Relaxed structures from a DFT study of an ordered monolayer of the carboxylic acid C13H26O2 (R-COOH → RCOO* + ½ H2, R = dodecyl) on bare Ti(0001)

They can include metastable forms, forms that only their symmetry keeps from distorting, and reference structures, such as a clean host or a free molecule. Many lattices were held, and may come from another functional. Learned potentials proposed many of the starting structures, and made any amorphous part.

A slab (26 C, 50 H, 4 O and 20 Ti atoms), relaxed in rev-vdW-DF2 with the first 10 atoms held:
100
Lattice="-7.319 2.5354 0 0 -5.0707 0 0 0 42" pbc="T T F"
Ti -2.928 -3.38 1
Ti 0 -3.381 1
Ti -4.391 -0.845 1
Ti -1.464 -0.845 1
Ti -5.855 1.69 1
Ti -1.464 -4.226 3.313
Ti -5.855 -1.69 3.313
Ti -2.928 -1.69 3.313
Ti 0 -1.69 3.313
Ti -4.391 0.845 3.313
Ti -2.857 -3.5 5.592
Ti -4.495 -0.862 5.568
Ti -1.309 -0.667 5.743
Ti -5.85 1.73 5.71
Ti -0.083 -3.155 5.792
Ti -3.016 -1.723 7.663
Ti -4.296 0.795 7.762
Ti -5.881 -1.591 7.936
Ti -1.473 -4.099 8.109
Ti -0.004 -1.422 8.209
O -4.468 -2.605 9.024
O -1.646 -2.234 9.132
O -2.871 -0.18 9.105
O -5.707 0.445 9.225
C -5.66 1.863 9.579
C -1.716 -0.853 9.653
C -5.651 -3.054 11.077
H -6.543 -1.084 11.195
H -4.786 -1.068 11.222
C -1.846 -0.983 11.16
H -2.753 -1.595 11.344
H -1 -1.592 11.522
H -6.511 1.464 11.483
H -4.747 1.497 11.453
C -5.664 -1.62 11.599
H -2.82 0.892 11.611
H -1.064 -4.118 11.749
C -1.942 0.316 11.954
C -5.688 -1.613 13.126
H -6.688 0.284 13.425
H -4.928 0.393 13.441
H -6.537 -2.227 13.481
H -4.781 -2.128 13.5
C -2.046 0.052 13.462
H -2.93 -0.582 13.666
H -1.173 -0.546 13.79
C -5.774 -0.235 13.773
H -3.022 -3.164 13.996
H -1.262 -3.092 14.047
C -2.124 -3.739 14.295
C -5.783 -0.315 15.297
H -6.629 -0.947 15.628
H -4.87 -0.844 15.635
H -6.778 1.571 15.665
H -5.017 1.675 15.665
C -2.153 -3.971 15.807
C -5.862 1.04 15.992
H -1.254 -4.543 16.109
H -3.016 0.459 16.071
H -3.125 -2.105 16.313
H -1.364 -2.023 16.315
C -2.216 -2.668 16.605
C -5.853 0.922 17.513
H -6.703 0.292 17.839
H -4.942 0.377 17.829
H -6.827 -2.263 17.93
H -5.066 -2.172 17.909
C -2.209 -2.858 18.123
C -5.912 -2.806 18.236
H -3.063 -3.494 18.422
H -1.301 -3.42 18.418
H -3.169 -0.978 18.605
H -1.407 -0.902 18.586
C -2.258 -1.539 18.895
C -5.887 -2.947 19.756
H -6.735 1.49 20.081
H -4.974 1.573 20.055
H -6.855 -1.066 20.201
H -5.094 -0.977 20.164
C -2.234 -1.715 20.414
C -5.937 -1.613 20.494
H -3.084 -2.351 20.725
H -1.324 -2.276 20.701
H -3.188 0.166 20.904
H -1.427 0.241 20.869
C -2.275 -0.396 21.185
C -5.899 -1.761 22.015
H -6.744 -2.393 22.341
H -4.984 -2.313 22.301
H -6.861 0.134 22.494
H -5.091 0.216 22.452
C -2.239 -0.575 22.704
C -5.941 -0.42 22.743
H -3.087 -1.209 23.018
H -1.328 -1.137 22.981
H -3.189 -3.756 23.242
H -1.416 -3.687 23.2
C -2.272 0.746 23.469
H -5.91 -0.546 23.837
H -2.242 0.584 24.558

A slab (20 Ti atoms), relaxed in rev-vdW-DF2 with the first 10 atoms held:
20
Lattice="-7.319 2.5354 0 0 -5.0707 0 0 0 42" pbc="T T F"
Ti -2.928 -3.381 1
Ti 0 -3.381 1
Ti -4.391 -0.845 1
Ti -1.464 -0.845 1
Ti -5.855 1.69 1
Ti -1.464 -4.226 3.313
Ti -5.855 -1.69 3.313
Ti -2.928 -1.69 3.313
Ti 0 -1.69 3.313
Ti -4.391 0.845 3.313
Ti -2.92 -3.365 5.692
Ti -0.001 -3.376 5.694
Ti -4.383 -0.835 5.69
Ti -1.466 -0.831 5.697
Ti -5.848 1.694 5.692
Ti -1.462 -4.215 7.847
Ti -5.846 -1.688 7.837
Ti -2.928 -1.689 7.846
Ti -4.381 0.848 7.841
Ti -7.313 0.853 7.836

A slab (26 C, 50 H, 4 O and 20 Ti atoms), relaxed in rev-vdW-DF2 with the first 10 atoms held:
100
Lattice="-7.319 2.5354 0 0 -5.0707 0 0 0 42" pbc="T T F"
Ti -2.928 -3.38 1
Ti 0 -3.381 1
Ti -4.391 -0.845 1
Ti -1.464 -0.845 1
Ti -5.855 1.69 1
Ti -1.464 -4.226 3.313
Ti -5.855 -1.69 3.313
Ti -2.928 -1.69 3.313
Ti 0 -1.69 3.313
Ti -4.391 0.845 3.313
Ti -2.97 -3.326 5.592
Ti -4.315 -0.955 5.685
Ti -1.472 -1.018 5.686
Ti -7.106 -0.715 5.726
Ti -6.017 1.846 5.677
Ti -1.451 -4.209 7.691
Ti -4.395 0.884 7.703
Ti -2.863 -1.656 8.076
Ti -5.801 -1.613 8.069
Ti -7.265 0.907 8.052
O -2.893 0.244 9.023
O -0.074 -4.775 9.171
O -4.091 -2.791 9.234
O -1.271 -2.697 9.153
C -0.059 -3.37 9.606
C -4.003 0.913 9.718
C -7.313 -0.794 11.112
C -3.923 0.737 11.221
H -6.611 1.25 11.307
H -1.037 -1.461 11.44
H -6.372 -1.287 11.421
H -3.035 0.109 11.422
H -0.817 -3.961 11.507
H -2.958 -2.437 11.614
H -4.788 0.161 11.587
C -0.08 -1.935 11.726
H -4.708 -2.404 11.804
C -3.812 -3.02 12.002
C -7.281 0.531 13.248
C -3.66 -3.227 13.509
H -6.344 0.001 13.514
H -6.485 -2.551 13.553
H -0.778 -2.635 13.65
H -2.731 -3.795 13.714
H -0.92 -0.117 13.709
H -2.809 -1.276 13.899
H -4.484 1.212 13.887
C -7.298 1.884 13.95
H -4.563 -1.344 14.066
C -3.634 -1.907 14.281
C -7.155 1.76 15.465
H -6.219 1.213 15.697
C -3.487 -2.071 15.794
H -6.333 -1.338 15.798
H -0.653 -1.407 15.862
H -0.766 -3.96 15.971
H -2.553 -2.623 16.016
H -4.306 -2.708 16.179
C -7.148 -1.971 16.195
H -2.663 -0.103 16.158
H -4.416 -0.19 16.326
C -3.48 -0.74 16.547
C -6.994 -2.114 17.708
H -6.057 -2.665 17.928
C -3.329 -0.891 18.061
H -0.491 -0.213 18.103
H -6.17 -0.143 18.051
H -0.602 -2.768 18.236
H -2.393 -1.442 18.282
H -2.503 -3.993 18.416
C -6.981 -0.78 18.45
H -4.145 -1.527 18.452
H -4.255 0.99 18.599
C -3.316 0.44 18.811
C -6.816 -0.934 19.96
H -5.878 -1.486 20.169
C -3.151 0.282 20.322
H -5.996 1.038 20.305
H -0.31 -4.107 20.356
H -0.424 -1.596 20.513
H -2.212 -0.268 20.529
H -2.328 -2.82 20.686
H -3.961 -0.359 20.716
C -6.799 0.394 20.711
H -4.077 -2.914 20.885
C -3.136 -3.463 21.083
C -6.613 0.237 22.219
H -5.672 -0.312 22.41
C -2.954 -3.631 22.593
H -0.099 -2.938 22.623
H -5.788 -2.849 22.58
H -2.011 -4.176 22.782
H -0.22 -0.421 22.825
H -2.139 -1.645 22.978
H -3.756 0.793 22.99
C -6.59 1.571 22.96
H -3.891 -1.765 23.226
C -2.938 -2.305 23.349
H -6.433 1.437 24.043
H -2.777 -2.454 24.429

A slab (26 C, 50 H, 4 O and 20 Ti atoms), relaxed in rev-vdW-DF2 with the first 10 atoms held:
100
Lattice="-7.319 2.5354 0 0 -5.0707 0 0 0 42" pbc="T T F"
Ti -2.928 -3.38 1
Ti 0 -3.381 1
Ti -4.391 -0.845 1
Ti -1.464 -0.845 1
Ti -5.855 1.69 1
Ti -1.464 -4.226 3.313
Ti -5.855 -1.69 3.313
Ti -2.928 -1.69 3.313
Ti 0 -1.69 3.313
Ti -4.391 0.845 3.313
Ti -3.026 -3.363 5.567
Ti -1.382 -0.999 5.587
Ti -7.154 -0.737 5.712
Ti -4.343 -0.792 5.753
Ti -5.864 1.842 5.768
Ti -1.528 -4.276 7.584
Ti -2.858 -1.766 7.867
Ti -0.02 -1.608 8.02
Ti -4.398 0.92 8.052
Ti -5.874 -1.505 8.162
O -1.417 -2.764 9.044
O -0.221 -4.79 9.095
O -4.309 -2.47 9.182
C -0.214 -3.375 9.51
O -4.867 -0.301 9.561
C -3.799 -1.199 9.746
C -0.017 -3.267 10.999
H -6.23 1.13 11.04
C -3.503 -1.412 11.219
H -2.628 -2.075 11.322
H -6.469 -1.36 11.258
H -0.656 -1.209 11.279
H -0.893 -3.714 11.506
C -7.114 0.683 11.531
H -4.366 -1.968 11.648
H -2.436 0.423 11.615
H -4.179 0.547 11.817
C -3.317 -0.117 12.004
C -6.918 0.647 13.046
H -5.85 -2.555 13.315
H -6.043 0.012 13.288
H -0.287 -4.946 13.432
H -0.468 -2.4 13.506
C -3.171 -0.347 13.511
H -2.296 -0.993 13.714
C -6.755 2.01 13.708
H -4.05 -0.915 13.878
H -2.151 -3.563 13.963
H -3.907 -3.459 14.054
C -3.05 0.957 14.302
C -6.672 1.908 15.228
H -5.812 1.273 15.513
H -0.104 -3.714 15.643
H -5.662 -1.283 15.598
H -0.251 -1.163 15.598
C -2.983 0.768 15.819
C -6.57 -1.818 15.94
H -2.123 0.122 16.078
H -3.881 0.216 16.159
H -1.974 -2.439 16.266
H -3.733 -2.332 16.309
C -2.884 -2.984 16.589
C -6.544 -1.958 17.459
H -5.692 -2.598 17.755
H -0.132 0.033 17.787
H -5.543 -0.09 17.892
H -7.303 0.021 17.899
C -2.859 -3.158 18.108
C -6.46 -0.628 18.202
H -2.009 -3.807 18.391
H -3.769 -3.704 18.426
H -1.848 -1.301 18.585
H -3.608 -1.181 18.583
C -2.77 -1.84 18.881
C -6.461 -0.798 19.719
H -0.061 -3.873 20.021
H -5.621 -1.453 20.015
H -5.454 1.058 20.188
H -7.213 1.175 20.194
C -2.783 -2.03 20.398
C -6.373 0.517 20.487
H -1.953 -2.7 20.69
H -3.71 -2.562 20.687
H -1.755 -0.195 20.915
H -3.513 -0.053 20.906
C -2.685 -0.729 21.194
C -6.382 0.325 22.002
H -5.548 -0.341 22.288
H -7.305 -0.21 22.291
H -5.348 -2.905 22.53
H -7.114 2.312 22.518
C -2.708 -0.951 22.708
C -6.283 1.637 22.774
H -1.885 -1.633 22.985
H -3.639 -1.482 22.98
H -1.666 -4.201 23.302
H -3.434 1.023 23.293
C -2.605 0.336 23.522
H -6.303 1.474 23.863
H -2.626 0.13 24.603

A slab (26 C, 50 H, 4 O and 20 Ti atoms), relaxed in rev-vdW-DF2 with the first 10 atoms held:
100
Lattice="-7.319 2.5354 0 0 -5.0707 0 0 0 42" pbc="T T F"
Ti -2.928 -3.38 1
Ti 0 -3.381 1
Ti -4.391 -0.845 1
Ti -1.464 -0.845 1
Ti -5.855 1.69 1
Ti -1.464 -4.226 3.313
Ti -5.855 -1.69 3.313
Ti -2.928 -1.69 3.313
Ti 0 -1.69 3.313
Ti -4.391 0.845 3.313
Ti -4.424 -0.773 5.599
Ti -2.944 -3.523 5.651
Ti -0.154 -3.253 5.748
Ti -1.262 -0.713 5.687
Ti -5.816 1.631 5.696
Ti -2.99 -1.613 7.64
Ti -5.924 -1.645 7.807
Ti -1.553 -4.189 8.042
Ti -4.395 0.952 8.003
Ti -0.004 -1.654 8.109
O -4.405 -2.248 9.057
O -7.279 -2.394 9.182
O -3.28 -0.194 9.224
O -0.814 -2.837 9.508
C -3.269 -1.57 9.64
C -6.954 -1.035 9.684
H -2.616 -2.915 11.12
C -3.028 -1.891 11.079
C -6.536 -1.118 11.134
H -5.885 -2.001 11.238
H -1.139 -0.861 11.238
H -4.904 0.322 11.183
H -3.994 -1.918 11.616
H -6.483 0.998 11.618
H -0.134 -3.862 11.72
C -5.84 0.108 11.733
C -2.088 -0.929 11.794
H -2.529 0.086 11.788
H -1.317 -2.347 13.23
C -1.836 -1.369 13.236
C -5.542 -0.141 13.218
H -5.001 -1.103 13.311
H -3.776 1.105 13.413
H -0.052 -0.189 13.552
H -2.805 -1.547 13.741
H -6.498 -0.293 13.755
H -5.273 -3.176 13.925
C -4.73 0.931 13.945
H -1.547 -4.458 14.041
C -1.025 -0.364 14.047
H -3.897 -0.427 15.403
C -4.446 0.535 15.397
H -0.242 -1.759 15.501
C -0.785 -0.795 15.492
H -2.695 -3.296 15.699
H -6.364 -2.08 15.799
H -5.405 0.331 15.911
H -1.756 -0.992 15.984
C -3.655 -3.507 16.206
H -4.207 -2.548 16.223
C -0.004 -4.836 16.307
H -0.565 -3.882 16.321
H -2.819 0.16 17.623
C -3.386 1.11 17.642
H -6.478 1.377 17.727
C -7.049 2.325 17.742
H -1.665 -2.695 17.995
H -5.336 -1.465 18.068
H -4.347 0.873 18.136
H -0.689 -0.447 18.241
C -2.626 -2.939 18.488
H -3.197 -1.992 18.523
C -6.29 -1.713 18.572
H -6.869 -0.77 18.602
H -1.781 -4.365 19.876
C -2.357 -3.421 19.914
H -5.43 -3.124 19.964
C -6.01 -2.182 19.998
H -0.645 -2.153 20.291
H -3.317 -3.675 20.402
H -4.303 -0.902 20.353
H -6.966 -2.436 20.492
C -1.604 -2.409 20.779
H -2.179 -1.465 20.826
C -5.26 -1.158 20.848
H -5.839 -0.216 20.886
H -0.768 -3.861 22.138
C -1.331 -2.912 22.197
H -4.414 -2.593 22.218
C -4.978 -1.643 22.27
H -3.257 -0.351 22.618
H -6.922 0.898 22.578
H -2.288 -3.159 22.69
H -5.933 -1.886 22.77
C -0.557 -1.912 23.055
C -4.202 -0.631 23.11
H -1.132 -0.984 23.203
H -4.784 0.292 23.259
H -0.326 -2.325 24.05
H -3.954 -1.034 24.105

A slab (20 Ti atoms), relaxed in rev-vdW-DF2 with the first 10 atoms held:
20
Lattice="-7.319 2.5354 0 0 -5.0707 0 0 0 42" pbc="T T F"
Ti -2.928 -3.38 1
Ti 0 -3.381 1
Ti -4.391 -0.845 1
Ti -1.464 -0.845 1
Ti -5.855 1.69 1
Ti -1.464 -4.226 3.313
Ti -5.855 -1.69 3.313
Ti -2.928 -1.69 3.313
Ti 0 -1.69 3.313
Ti -4.391 0.845 3.313
Ti -2.907 -3.397 5.691
Ti -0.027 -3.331 5.695
Ti -4.404 -0.843 5.691
Ti -1.424 -0.79 5.693
Ti -5.852 1.698 5.689
Ti -5.877 -1.68 7.826
Ti -2.905 -1.676 7.798
Ti -4.387 0.858 7.826
Ti -1.448 -4.201 7.877
Ti -7.314 0.869 7.862

A slab (13 C, 25 H, 2 O and 12 Ti atoms), relaxed in rev-vdW-DF2 with the first 6 atoms held:
52
Lattice="4.3914 2.5354 0 -4.3914 2.5354 0 0 0 42" pbc="T T F"
Ti -2.928 1.69 1
Ti 0 1.69 1
Ti 2.928 1.69 1
Ti -1.464 0.845 3.313
Ti 1.464 0.845 3.313
Ti 0 3.381 3.313
Ti 0.002 1.502 5.719
Ti -2.773 1.74 5.656
Ti 2.78 1.744 5.651
Ti -0.005 3.387 7.663
Ti -2.907 3.31 8.006
Ti 2.912 3.309 8.027
O 1.193 2.496 9.104
O -1.16 2.462 9.171
C 0.033 1.712 9.537
H 3.387 2.137 10.885
C 0.141 1.43 11.015
H 1.143 0.984 11.162
H 0.135 2.387 11.579
C 3.477 3.007 11.567
H 2.484 3.495 11.577
H -1.713 3.232 12.885
H 0.448 4.556 12.916
C 3.849 2.515 12.967
H -0.408 0.846 13.644
C -1.549 4.079 13.58
H 1.859 2.042 13.686
H -0.119 3.032 14.817
H -2.285 1.724 14.861
C -1.1 3.534 14.935
C -2.09 2.557 15.566
H -0.921 4.376 15.632
H -3.066 3.062 15.708
H -0.637 1.481 16.752
H 1.588 2.719 16.844
C -1.61 1.989 16.9
C 1.796 3.552 17.544
H -1.407 2.823 17.601
H 0.824 4.062 17.697
H 3.258 2.475 18.722
H 1.101 1.177 18.856
C 2.288 2.989 18.877
C 1.305 2.025 19.539
H -1.889 1.29 19.569
H 0.332 2.535 19.681
H -1.628 3.509 20.74
C 1.794 1.488 20.884
H -3.801 2.204 20.904
C 0.801 0.537 21.548
H 2.003 2.339 21.559
H -0.16 1.042 21.743
H -3.21 2.694 22.51

A slab (12 Ti atoms), relaxed in rev-vdW-DF2 with the first 6 atoms held:
12
Lattice="4.3914 2.5354 0 -4.3914 2.5354 0 0 0 42" pbc="T T F"
Ti -2.928 1.69 1
Ti 0 1.69 1
Ti 2.928 1.69 1
Ti -1.464 0.845 3.313
Ti 1.464 0.845 3.313
Ti 0 3.38 3.313
Ti 0.002 1.699 5.688
Ti -1.46 4.226 5.696
Ti 1.459 4.227 5.69
Ti -1.462 0.848 7.84
Ti 1.459 0.843 7.842
Ti 0.003 3.377 7.851

A slab (13 C, 25 H, 2 O and 12 Ti atoms), relaxed in rev-vdW-DF2 with the first 6 atoms held:
52
Lattice="4.3914 2.5354 0 -4.3914 2.5354 0 0 0 42" pbc="T T F"
Ti -2.928 1.69 1
Ti 0 1.69 1
Ti 2.928 1.69 1
Ti -1.464 0.845 3.313
Ti 1.464 0.845 3.313
Ti 0 3.381 3.313
Ti -0.155 1.732 5.656
Ti 1.464 4.031 5.723
Ti -1.315 4.272 5.651
Ti 1.469 0.848 7.665
Ti -0.019 3.306 8.01
Ti 2.943 3.305 8.029
O -4.122 2.491 9.106
O -1.768 2.458 9.17
C -2.96 1.71 9.544
H 2.472 2.154 10.93
C 1.324 3.983 11.026
H 0.324 3.537 11.182
H -1.016 0.994 11.59
H -3.062 2.415 11.574
C 2.383 3.039 11.592
H 1.023 2.085 12.968
C 2.015 2.579 13.005
H -1.21 3.293 12.96
C -1.371 4.155 13.638
H 1.883 3.461 13.662
H -0.387 4.654 13.732
H -2.802 3.136 14.897
H -0.636 1.827 14.96
C -1.82 3.639 15.005
H 2.395 1.96 15.685
C -0.831 2.671 15.652
H 0.145 3.178 15.788
H -2.284 1.609 16.852
H -0.111 0.321 16.962
C -1.312 2.123 16.995
C -0.325 1.16 17.653
H -1.519 2.965 17.684
H 0.644 1.677 17.805
H 2.608 2.617 18.834
C -0.819 0.607 18.989
H 0.391 3.882 18.983
H -1.044 1.448 19.673
C 0.17 4.728 19.663
H -3.256 2.717 19.811
H -1.279 3.653 20.854
H 0.92 2.39 21.029
C -0.32 4.185 21.006
H 3.843 2.497 21.679
C 0.686 3.252 21.676
H 1.635 3.777 21.879
H 0.307 2.862 22.633

A slab (13 C, 25 H, 2 O and 12 Ti atoms), relaxed in rev-vdW-DF2 with the first 6 atoms held:
52
Lattice="4.3914 2.5354 0 -4.3914 2.5354 0 0 0 42" pbc="T T F"
Ti -2.928 1.69 1
Ti 0 1.69 1
Ti 2.928 1.69 1
Ti -1.464 0.845 3.313
Ti 1.464 0.845 3.313
Ti 0 3.381 3.313
Ti -3.052 1.794 5.65
Ti 0.167 1.786 5.719
Ti -1.431 4.063 5.657
Ti 2.916 3.38 7.654
Ti -2.866 3.399 8.014
Ti 0.051 3.425 8.023
O -0.117 0.257 9.112
O -1.256 2.309 9.149
C -0.013 1.648 9.547
C 0.253 1.78 11.047
H -2.951 2.502 11.099
H 1.044 2.538 11.195
H -0.657 2.179 11.534
C 0.671 0.466 11.716
H -0.195 4.847 11.738
H -2.166 1.272 13.124
H 2.134 1.285 13.08
C -3.167 3.189 13.127
H 0.501 1.212 13.754
C -2.827 1.857 13.795
H 0.64 3.789 13.902
H -1.222 2.594 15.044
H 3.213 2.601 15.108
C -2.149 1.998 15.158
H -2.799 2.582 15.838
C 2.581 3.19 15.802
H 1.652 2.601 15.933
H -0.167 1.371 17.014
C -1.097 0.784 17.147
H -0.131 3.918 17.095
H -1.726 1.375 17.841
C -0.758 4.511 17.789
H -1.689 3.925 17.924
H -3.502 2.69 18.997
H 0.921 2.705 19.1
C -0.044 4.643 19.134
H 3.721 2.706 19.823
C 0.287 3.301 19.785
H -0.645 2.717 19.912
H -2.471 1.48 21.009
H 1.953 1.477 21.125
C 0.988 3.433 21.138
C 1.306 2.084 21.779
H 0.353 4.029 21.819
H 0.385 1.505 21.958
H 1.821 2.202 22.746

A slab (12 Ti atoms), relaxed in rev-vdW-DF2 with the first 6 atoms held:
12
Lattice="4.3914 2.5354 0 -4.3914 2.5354 0 0 0 42" pbc="T T F"
Ti -2.928 1.69 1
Ti 0 1.69 1
Ti 2.928 1.69 1
Ti -1.464 0.845 3.313
Ti 1.464 0.845 3.313
Ti 0 3.381 3.313
Ti -0.001 1.625 5.681
Ti -2.874 1.714 5.685
Ti 2.878 1.717 5.686
Ti 0.002 3.373 7.757
Ti -2.929 3.377 7.867
Ti 2.93 3.377 7.871

A slab (26 C, 50 H, 4 O and 28 Ti atoms), relaxed in rev-vdW-DF2 with the first 14 atoms held:
108
Lattice="-10.2465 2.5354 0 0 -5.0707 0 0 0 42" pbc="T T F"
Ti -5.855 -3.381 1
Ti -2.928 -3.381 1
Ti 0 -3.381 1
Ti -7.319 -0.845 1
Ti -4.391 -0.845 1
Ti -1.464 -0.845 1
Ti -8.783 1.69 1
Ti -1.464 -4.226 3.313
Ti -8.783 -1.69 3.313
Ti -5.855 -1.69 3.313
Ti -2.928 -1.69 3.313
Ti 0 -1.69 3.313
Ti -7.319 0.845 3.313
Ti -4.391 0.845 3.313
Ti -2.814 -3.417 5.66
Ti -0.125 -3.419 5.651
Ti -5.979 -3.293 5.664
Ti -4.431 -0.989 5.705
Ti -7.186 -0.768 5.659
Ti -1.468 -0.777 5.718
Ti -8.751 1.534 5.682
Ti -8.781 -1.657 7.675
Ti -4.394 0.888 7.7
Ti -10.193 0.809 7.847
Ti -2.983 -1.719 7.864
Ti -5.898 -1.735 8.047
Ti -7.273 0.796 8.001
Ti -1.467 -4.282 8.055
O -7.61 -2.583 9.145
O -3.191 -0.087 9.088
O -9.961 2.419 9.092
O -5.544 -0.053 9.196
C -4.361 -0.839 9.54
C -8.771 1.672 9.481
H -10.039 -0.422 10.487
H -5.461 -2.903 10.945
C -8.788 1.277 10.934
C -4.254 -1.116 11.023
H -7.841 0.739 11.134
H -3.281 -1.62 11.177
H -0.67 -1.592 11.194
C -9.972 0.37 11.263
H -6.345 -1.468 11.482
H -8.787 -2.889 11.576
C -5.376 -1.995 11.575
H -4.205 -0.149 11.569
H -0.839 -4.545 12.131
C -9.865 -0.293 12.633
H -8.91 -0.853 12.691
C -0.779 -3.778 12.928
H -1.735 -3.219 12.88
H -6.328 0.854 12.86
C -5.151 -2.416 13.031
H -4.172 -2.928 13.114
H -9.807 0.48 13.423
C -6.254 -3.345 13.541
H -7.23 -2.826 13.47
H -5.082 -1.52 13.679
H -1.848 -1.134 13.842
C -0.652 -4.454 14.291
H -9.934 -2.464 14.339
C -1.793 -0.345 14.618
H -2.759 0.196 14.566
H -7.256 -0.566 14.671
C -6.065 1.215 14.97
H -0.593 -3.679 15.08
H -5.093 0.689 15.051
H -8.161 0.805 15.319
C -7.192 0.271 15.396
H -2.836 -2.756 15.622
H -6.006 -3.001 15.672
H -0.674 -1.523 16.046
C -1.642 -0.985 15.997
H -3.742 -1.407 16.314
H -8.242 -2.067 16.438
C -2.773 -1.943 16.37
C -7.047 -0.3 16.805
H -1.575 -0.186 16.761
H -6.081 -0.837 16.889
H -9.153 -0.705 17.096
C -8.188 -1.246 17.18
H -6.995 0.528 17.539
H -3.8 0.754 17.463
H -1.633 -3.076 17.817
C -2.601 -2.538 17.768
H -4.696 -2.949 18.13
C -3.726 -3.483 18.188
H -9.26 1.464 18.204
H -2.521 -1.715 18.504
C -8.066 -1.839 18.584
H -7.104 -2.383 18.67
H -10.177 -2.24 18.847
C -9.215 -2.782 18.943
H -8.016 -1.02 19.327
H -4.755 -0.773 19.317
C -3.543 -4.048 19.597
H -2.572 0.493 19.65
H -0.077 -2.608 19.984
C -4.67 0.078 20.014
H -5.642 0.6 20.015
H -3.471 -3.211 20.317
H -8.145 1.163 20.445
C -9.106 1.703 20.351
C -0.015 -1.77 20.699
H -0.981 -1.238 20.664
H -4.509 -0.329 21.025
H -9.062 -2.541 21.085
H -10.152 0.339 21.709

A slab (26 C, 50 H, 4 O and 28 Ti atoms), relaxed in rev-vdW-DF2 with the first 14 atoms held:
108
Lattice="-10.2465 2.5354 0 0 -5.0707 0 0 0 42" pbc="T T F"
Ti -5.855 -3.381 1
Ti -2.928 -3.381 1
Ti 0 -3.381 1
Ti -7.319 -0.845 1
Ti -4.391 -0.845 1
Ti -1.464 -0.845 1
Ti -8.783 1.69 1
Ti -1.464 -4.226 3.313
Ti -8.783 -1.69 3.313
Ti -5.855 -1.69 3.313
Ti -2.928 -1.69 3.313
Ti 0 -1.69 3.313
Ti -7.319 0.845 3.313
Ti -4.391 0.845 3.313
Ti -10.123 -0.877 5.647
Ti -5.82 -3.521 5.705
Ti -3.066 -3.302 5.659
Ti -1.501 -1.004 5.682
Ti -7.432 -0.885 5.659
Ti -4.269 -0.756 5.667
Ti -8.788 1.759 5.717
Ti -1.464 -4.194 7.671
Ti -5.849 -1.646 7.703
Ti -0.052 -1.726 7.851
Ti -7.264 0.817 7.86
Ti -8.779 -1.747 8.049
Ti -2.971 -1.736 8.006
Ti -4.35 0.803 8.049
O -7.061 -2.621 9.085
O -0.276 -0.107 9.086
O -2.627 -0.047 9.149
O -4.708 -2.591 9.204
C -5.894 -3.376 9.539
C -1.461 -0.855 9.487
H -0.139 -2.902 10.493
C -1.428 -1.232 10.945
H -4.808 -0.38 10.928
C -6.01 1.409 11.019
H -2.365 -1.781 11.157
H -6.985 0.903 11.163
H -9.54 1.01 11.216
C -0.226 -2.118 11.276
H -3.921 -4.022 11.477
H -6.063 -2.7 11.574
H -1.437 -0.319 11.575
C -4.891 0.523 11.565
H -9.358 -1.972 12.108
C -0.325 -2.795 12.639
H -1.28 -3.355 12.699
H -3.948 -1.714 12.821
C -9.412 -1.216 12.915
H -8.454 -0.659 12.869
C -5.115 0.088 13.016
H -6.095 -0.425 13.096
H -0.375 -2.031 13.438
H -3.035 -0.331 13.432
C -4.012 -0.848 13.51
H -5.182 0.977 13.674
H -8.343 1.411 13.789
H -0.251 -4.989 14.315
C -9.531 -1.911 14.269
H -7.426 -2.344 14.529
H -3.007 -3.151 14.605
C -8.393 -2.883 14.576
C -4.187 -1.369 14.935
H -5.159 -1.893 15.023
H -9.584 -1.148 15.069
C -3.057 -2.319 15.337
H -2.088 -1.788 15.25
H -7.355 -0.24 15.542
H -4.233 -0.52 15.645
C -8.543 1.529 15.946
H -9.514 0.995 15.989
C -7.418 0.56 16.305
H -6.446 1.092 16.264
H -1.996 0.404 16.353
C -3.185 -2.9 16.744
H -8.605 -2.754 16.722
H -4.15 -3.438 16.835
H -1.076 -3.308 17.007
C -2.039 -3.849 17.1
H -6.407 -1.842 17.363
H -3.228 -2.077 17.483
H -8.569 -0.596 17.724
C -7.598 -0.061 17.69
H -5.507 -0.486 18.049
H -0.956 -1.142 18.109
C -6.479 -1.017 18.098
H -7.678 0.748 18.441
C -2.147 -4.446 18.502
H -3.108 0.079 18.596
H -0.034 -4.847 18.742
C -0.994 -0.318 18.848
H -2.191 -3.629 19.247
H -5.448 -3.389 19.206
H -7.635 -2.13 19.545
C -6.664 -1.598 19.501
C -5.536 -2.545 19.911
H -4.566 -2.021 19.918
H -10.117 -0.14 19.876
H -6.74 -0.77 20.23
C -1.089 -0.904 20.258
H -2.048 -1.447 20.36
C -10.174 0.696 20.593
H -9.211 1.231 20.552
H -5.699 -2.962 20.917
H -1.128 -0.078 20.992
H -0.029 -2.268 21.603
